{"compound": "SrBaB2Se5", "space_group": "P1, no. 1", "method": "SG4", "hole mass (harmonic mean over directions) [m_e]": 0.821}
{"compound": "CaSrBa2Se4", "space_group": "P2/m, no. 10", "method": "r2SCAN", "hole mass (harmonic mean over directions) [m_e]": 0.533}